r2SCAN meta-GGA run on Mg2In5 (I4/mmm) finished: Im ε_inter at ħω = 3 eV = 12, Im ε_inter at ħω = 5 eV = 1.9
r2SCAN meta-GGA run on YAgSi2 (Cmcm) finished: Im ε_inter at ħω = 0.5 eV = 44, Im ε_inter at ħω = 0.75 eV = 35, Im ε_inter at ħω = 1 eV = 41, Im ε_inter at ħω = 1.25 eV = 34, Im ε_inter at ħω = 1.5 eV = 23, Im ε_inter at ħω = 2 eV = 19